When the reaction Ru(acac)3 → Ru(acac)2* + acac* (Ru(acac)3 = tris(acetylacetonato)ruthenium) on a-HfO2 slab with 6.7 surface OH per nm² (A = 2.39 nm², P = 10 Pa) is calculated with transition-state theory on optB88-vdW//r2SCAN+rVV10 (remark: r2SCAN+rVV10 missed its lab check on sticking probabilities; a higher saddle may lie on the way; a lower path may exist; one patch of a glass that a learned potential made; the product can fall back, so it assumes a further step that takes 1 s; the saddle covers only part of the step; with estimated vibrations), the log10 of the net rate per site in s⁻¹, ignoring competing reactions (150 °C) is -9.6, the log10 of the net rate per site in s⁻¹, ignoring competing reactions (250 °C) is -9.1, the log10 of the net rate per site in s⁻¹, ignoring competing reactions (350 °C) is -10.5 and the log10 of the net rate per site in s⁻¹, ignoring competing reactions (450 °C) is -11.4.